tetragonal Sc$_{3}$Ni$_{2}$Hg (space group P4/mmm, tetragonal) was studied in r2SCAN (remark: doubtful: the k-mesh, or the interpolation on it, may be too coarse), where its lattice constant a equals 3.179 Å and its lattice constant c equals 10.37 Å.

Within PBEsol, Nb2AsP (space group Cm) (-1.5% uniaxial strain along [001]) is found to have a volume of 16.3 Å³/atom.